Calculated properties

When a C atom (in a molecule with no bond to the surface; bonded to 3 H and C) of intact adsorbed acetic acid on β-Si₃N₄ (0001) facet functionalized with NH₂ at 6.0/nm² and NH at 6.0/nm² (θ = 0.67 nm⁻²) is calculated with PBEsol ΔSCF on r2SCAN+rVV10 geometries (remark: not checked against measurements), the core-level C 1s binding-energy shift (relative to C bonded to 3 H and C in gaseous AcOH) is -1.93 eV.
We ran r2SCAN+rVV10 on a surface Ti atom (bonded to 2 O and 3 N, and to N of the adsorbate; 1.1 Å below the adsorbate-free surface's top heavy atom; one of 2 alike) beside intact adsorbed NO on (111) face of TiN with a full O adlayer, one-third H-capped, occupying the positions of the missing next N layer (θ = 1.08 nm⁻²) (remark: an idealized termination; a bond of the surface opens) and found that its shortest bond length Ti-O is 1.98 Å, its longest bond length Ti-O is 2.00 Å, its shortest bond length Ti-N is 2.09 Å, its longest bond length Ti-N is 2.21 Å and its bond length Ti-N (to the adsorbate) is 2.00 Å.
We ran r2SCAN-D4//ωB97X-D3(BJ) on the gas-phase dissociative electron attachment e⁻ + NbO(OH) → Nb(OH)⁻ + O (remark: not checked against measurements) and found that its thermochemical threshold energy at 0 K is 7.00 eV.
We ran ωB97M-V//ωB97X-D3(BJ) on the gas-phase dissociation AlMe2(StBu)⁺ → AlMe(StBu)⁺ + CH3 (remark: not checked against measurements) and found that its dissociation energy at 0 K is 1.20 eV.
We ran rev-vdW-DF2//r2SCAN+rVV10 on the reaction [C2H3O2]* + Hf(NMe2)4 → NMe2* + [C2H3O2]Hf(NMe2)3 (Hf(NMe2)4 = tetrakis(dimethylamido)hafnium) at a full inhibitor layer of acetic acid (bound by AcOH + OH* → C2H3O2* + H2O; 3.4 per nm²), less one molecule per cell, on a-SiO₂ with a surface OH coverage of 4.1 per nm² (1.45 nm² surface unit cell) (remark: not checked against measurements; one patch of a glass that a learned potential made; the slab has a lower form) and found that its reaction energy (from the separated reactants to the adsorbed products) is -1.38 eV and its reaction energy (from the separated reactants to the separated products) is -0.58 eV.
When a slab model of the orthorhombic Pca21 Hf₀.₅Zr₀.₅O₂ (111) surface (free-standing, 2 cation layers) (polar axis [001], Hf planes alternating with Zr planes, O → 2 F substitution at a coverage of 4 per 45 Å² on each surface) is calculated with r2SCAN+rVV10 (remark: not checked against measurements; it may have no barrier to the lower form; only metastable), the mean bond length of F bound to 3 cations (inside the film) is 2.31 Å and the mean Bader charge of F bound to 3 cations (inside the film) is -0.81 e.
We ran optB88-vdW//rev-vdW-DF2 on AlH₃Cl* dissociation to AlH₂Cl* + H* at the (110) surface of tungsten (remark: the same calculation in rev-vdW-DF2 missed its lab check) and found that its activation barrier from the adsorbed reactant is 0.06 eV.
When a pair made of substitutional zirconium on the aluminum site and substitutional oxygen on the nitrogen site (Zr_Al–O_N) in aluminum nitride (charge 0, Cs symmetry, atom: the defect's O, with 3 Al and 1 Zr as neighbours) is calculated with HSE06 at r2SCAN's lattice (remark: the ground state's spin is unsure), the single-atom (Einstein) wavenumber (stiffest axis, with all other atoms held) is 596 cm-1.